Computed values

According to PBE, the (100) surface of Ca6AuMg in C2/m (11.8 Å film) has a mean nearest-neighbour (NN) spacing of 3.002 Å, an extent of the slab's atomic coordinates along the surface normal of 10.97 Å and a closest atom–atom distance of 2.740 Å.
According to r2SCAN, Cd2PCl (11-20) in R3m (6.5-Å-thick slab) has a mean nearest-neighbour (NN) spacing of 2.465 Å, an extent of the slab's atomic coordinates along the surface normal of 4.880 Å and a closest atom–atom distance of 2.409 Å.
At the PBE level, TaPbSe2 (11-20) in P-6m2 (3.5-Å-thick slab) shows a mean nearest-neighbour (NN) spacing of 2.678 Å, an extent of the slab's atomic coordinates along the surface normal of 2.207 Å and a closest atom–atom distance of 2.561 Å.
At the PBE level, the (010) surface of FeCo in Cmmm (8.1 Å film) shows a mean nearest-neighbour (NN) spacing of 2.411 Å, an extent of the slab's atomic coordinates along the surface normal of 6.183 Å and a closest atom–atom distance of 2.372 Å.
According to PBEsol, ordered Sn0.2Ge0.8Se0.4Te0.6 (010) in Cm (6.2-Å-thick slab) has a mean nearest-neighbour (NN) spacing of 2.618 Å, an extent of the slab's atomic coordinates along the surface normal of 4.382 Å and a closest atom–atom distance of 2.345 Å.
At the PBEsol level, a sheet of Hf2SnS3Se3 shows a mean nearest-neighbour (NN) spacing of 2.578 Å, a thickness between the outermost atoms of 3.275 Å, a lattice constant a of 3.675 Å, an average distance between Sn and its 6 nearest neighbours of 2.601 Å and an average distance between Hf and its 6 nearest neighbours of 2.622 Å.
At the PBE level, the (100) surface of LaIrGe3 in I4mm (8.9 Å film) shows a mean nearest-neighbour (NN) spacing of 2.600 Å, an extent of the slab's atomic coordinates along the surface normal of 7.048 Å and a closest atom–atom distance of 2.400 Å.
At the PBEsol level, ordered Mg0.25Cd0.25Zn0.5O (010) in Cm (8.3-Å-thick slab) shows a mean nearest-neighbour (NN) spacing of 1.953 Å, an extent of the slab's atomic coordinates along the surface normal of 7.013 Å and a closest atom–atom distance of 1.861 Å.